With GGA-PBE, we obtain for GaAlP2 (100) (Pmn21) (slab thickness = 5.8 Å) (remark: doubtful: it includes the strain energy of another functional's geometry) a surface energy σ of 0.81 J/m².